Computed values

A Ti atom (bonded to 3 N at 2.07 to 2.13 Å and 2 O at 2.13 to 2.20 Å; 2.1 Å from the defect's centre; in the electrode's outer plane that the polarization points towards) at an O vacancy (1.5 Å outside the electrode's outer plane that the polarization points towards) in a stack of orthorhombic Hf0.5Zr0.5O2 between TiN(111) electrodes with 5.6 more O per nm² was studied in LAK ΔSCF on r2SCAN geometries (remark: atoms' shifts narrowly missed their lab check; one small model of the interface; the oxide has a head-to-head domain wall; includes a wider rearrangement of the stack; atoms move off their sites), where its Ti 2p CLS vs. the same atom with the defect absent equals -0.25 eV. Interstitial O adjacent to a Ti-on-Ga substitution in beta-Ga2O3 [C2/m, no. 12] (charge -1, on the Ga site with 6 O at 1.94 to 2.07 Å, atom: Ti with 7 O at 1.91 to 2.36 Å, part of the defect) was studied in r2SCAN ΔSCF (remark: such values missed their lab check, which had only other elements), where its ΔE_B(Ti 2p) relative to Ti_Ga (q = +1) equals -1.65 eV, its initial-state term of ΔE_B(Ti 2p) (reference: Ti on the Ga site, defect charge +1) equals -1.61 eV and its final-state relaxation contribution to the Ti 2p BE shift (reference: Ti on the Ga sublattice at charge +1) equals -0.04 eV.